According to PET-OMat-S (machine-learned potential), PtFe (Pm-3m) (on the lattice of CoFe) has an elastic modulus C$_{11}$ of 351.8 GPa, an elastic modulus C$_{12}$ of 642.5 GPa and an elastic modulus C$_{44}$ of 292.6 GPa.
At the PBEsol level, CdPbSe$_2$ (P-4m2) (remark: doubtful: the cell is unstable against strain in DFT) shows an elastic modulus C$_{11}$ of 51.49 GPa, an elastic modulus C$_{12}$ of 31.49 GPa, an elastic modulus C$_{13}$ of 39.86 GPa, an elastic modulus C$_{33}$ of 53.65 GPa and an elastic modulus C$_{44}$ of -16.60 GPa.